Computed values

HfO2 in Pca21 | r2SCAN (remark: doubtful: it includes the strain energy of another functional's geometry) | ΔE (vs. P21/c phase): 20.69 meV atom⁻¹